## Sc1 Si4 Ti1 Zr4 (P4/m, #83), Si-site Ga, on 1 of 16 sublattice sites
LDA results
remark: doubtful: it includes the strain energy of another functional's geometry
substitution energy: 0.73 eV

## Al1 Ge1 Ta4 (I422, #97), Ge-site Bi, on 1 of 4 sublattice sites
r2SCAN+SOC results
remark: doubtful: it includes the strain energy of another functional's geometry
substitution energy: 3.70 eV

## fluorite-type AuAl2, Al-site Bi, on 1 of 32 sublattice sites
HSE06 results
remark: doubtful
substitution energy: 1.50 eV

## K2 O4 Zn3 (C2/c, #15), O-site F (site 1 of 2), on 1 of 16 sublattice sites
SevenNet-0+D3(BJ) (machine-learned potential) results
substitution energy: -0.58 eV

## Ta4 Te10 W1 (Cm, #8), Te-site Br (site 5 of 10), on 1 of 30 sublattice sites
r2SCAN+rVV10 results
substitution energy: -0.94 eV

## CsCl-type TiRu, Ti-site Na, on 1 of 16 sublattice sites
r²SCAN results
substitution energy: 3.77 eV

## Ga1 Hf1 V1 (I4/mmm, #139), vanadium-site W, on 1 of 10 sublattice sites
HSE06 results
substitution energy: 0.06 eV

## Bi1 La1 Na2 Te4 (P2/m, #10), La-site Sr, on 1 of 4 sublattice sites
HSE06 results
remark: doubtful: it includes the strain energy of another functional's geometry
substitution energy: 1.92 eV

## Al2 N1 P1 (P-4m2, #115), N-site Ge, on 1 of 8 sublattice sites
HSE06 results
remark: doubtful: it includes the strain energy of another functional's geometry
substitution energy: 2.77 eV

## Ag3 As1 S4 (Pmn21, #31), S-site Br (site 1 of 3), on 1 of 16 sublattice sites
LDA results
remark: doubtful: it includes the strain energy of another functional's geometry
substitution energy: -0.19 eV

## TaW3S2Se6 (Pmm2), Br substituting for Se (site 1 of 3), 1 in 12
rVV10 results
substitution energy: 0.43 eV

## Ag1 Cu1 Si1 Te4 Zn1 (I-4, #82), Si-site Ga, on 1 of 4 sublattice sites
HSE06 results
remark: doubtful: it includes the strain energy of another functional's geometry
substitution energy: -0.47 eV

## Al1 Nb1 O6 Ti1 (Cc, #9), Al-site Cd, on 1 of 4 sublattice sites
r²SCAN results
substitution energy: 6.00 eV

## Ta3AlC2 (P63/mmc), Ge substituting for C, 1 in 16
r²SCAN results
substitution energy: 5.05 eV

## Ni1 Si3 Sr2 (Pmm2, #25), Ni-site Co, on 1 of 4 sublattice sites
HSE06 results
substitution energy: 1.37 eV

## Ca3 Ga3 Pt1 Sn2 (P31m, #157), Sn-site Bi, on 1 of 6 sublattice sites
r2SCAN+D3(BJ)-ATM results
remark: doubtful: it includes the strain energy of another functional's geometry
substitution energy: -0.32 eV

## Al2 As4 Ba2 Ca1 (P-1, #2), Al-site Ge, on 1 of 8 sublattice sites
GGA-PBEsol results
remark: doubtful
substitution energy: 1.25 eV

## Fe1 Si1 (Pm-3m, #221), Fe-site Sn, on 1 of 16 sublattice sites
SevenNet-0 (machine-learned potential) results
substitution energy: 3.69 eV

## Ca2 Mg1 Se3 (Immm, #71), Se-site S (site 2 of 2), on 1 of 15 sublattice sites
HSE06 results
remark: doubtful: it includes the strain energy of another functional's geometry
substitution energy: -0.13 eV

## Ge5 Se1 Sn3 Te7 (P1, #1), Te-site Sb (site 2 of 7), on 1 of 14 sublattice sites
MS-PBEl results
remark: doubtful: it includes the strain energy of another functional's geometry
substitution energy: 0.48 eV

## Sr2HgO2Br2 (C2/m), Zn substituting for Hg, 1 in 4
GGA-PBEsol results
substitution energy: -1.36 eV

## Nb5 Te4 (I4/m, #87), Nb-site Y (7-fold site), on 1 of 15 sublattice sites
r²SCAN results
remark: doubtful: the cells may differ in a second way, such as a distortion that only some of them made, so their differences needn't come from the stated change
substitution energy: -2.02 eV

## Sc2AuAg3 (P4mm), Pb substituting for Ag (next to 5 Ag and 5 Sc), 1 in 12
r2SCAN+rVV10 results
substitution energy: 0.21 eV

## As2 Cd1 Cu1 La1 (P3m1, #156), Cu-site Mg, on 1 of 6 sublattice sites
r²SCAN results
substitution energy: -0.72 eV